Computed values

* YbMn2Ge2 (I4/mmm), (100) surface, 5.8 Å film: HSE net magnetization 1.4 μB/atom
* CoNi5Rh4 (C2/m, #12), (100) face, 19.1 Å thick: r²SCAN net magnetization 1.0 μB/atom
* Br4Cl2RuTl2 (C2/m, #12), (110) face, 11.3 Å thick: GGA-PBEsol net magnetization 0.2 μB/atom
* Ce4Cu4O4STe3 (I4mm, #107): SOGGA net magnetization 0.2 μB/atom
* Li3Na3NiO6Zn2 (P31m, #157): LDA+U net magnetization 0.1 μB/atom
* NiPt3 (Pmmm, #47), (110) face, 6.6 Å thick: r2SCAN+rVV10 net magnetization 0.6 μB/atom
* Al8Ru, (100) film, parent-cubic {110} orientation, thickness of about 13 Å, with replacement of the outermost aluminum by titanium: GGA-PBEsol net magnetization 0.0 μB/atom
* Cu2La3Sn2 (Immm, #71): BEEF-vdW net magnetization 0.0 μB/atom
* Co3Ni (P6_3/mmc, #194): DFT-LDA net magnetization 1.3 μB/atom
* FeIr2Rh (I-4m2): GGA-PBEsol net magnetization 0.7 μB/atom
* AsCsPS7V (P1, #1): r²SCAN net magnetization 0.2 μB/atom
* Rb2VCl4Br2 (I4/mmm), (100) surface, 10.6 Å film: GGA-PBEsol net magnetization 0.1 μB/atom
* CoFeRh2 (I-4m2, #119), (100) face, 3.6 Å thick: BLYP net magnetization 1.6 μB/atom
* Cl2H2MnO (Pnma, #62), (100) face, 4.4 Å thick: PBEsol+SOC net magnetization 0.8 μB/atom
* AlAuPr (Pnma, #62): GGA-PBEsol net magnetization 0.8 μB/atom
* NpSb2 (Cmce), (110) surface, 4.3 Å film: r²SCAN net magnetization 1.3 μB/atom
* Ni8Sb (I4/mmm): r2SCAN+rVV10 net magnetization 0.4 μB/atom
* TiVRuSn (F-43m), (110) surface, 8.9 Å film: GGA-PBEsol net magnetization 0.7 μB/atom
* HfS8SnV2 (Pm, #6), sheet, 2-layer: BEEF-vdW net magnetization 0.2 μB/atom
* FeTaTe2 (P3m1, #156), sheet, 3-layer: TASK net magnetization 0.2 μB/atom
* MnP2Rb2S6 (P2_1/c, #14), (010) face, 6.1 Å thick: r²SCAN net magnetization 0.5 μB/atom
* Co6Sc4TaZr (I4/mmm, #139): GGA-PBEsol net magnetization 0.2 μB/atom
* ScHfCuGa (F-43m), (110) surface, 4.6 Å film: r²SCAN (remark: doubtful) net magnetization 0.3 μB/atom
* LaCu2F6 (C2/m), (010) surface, 8.1 Å film: HSE net magnetization 0.1 μB/atom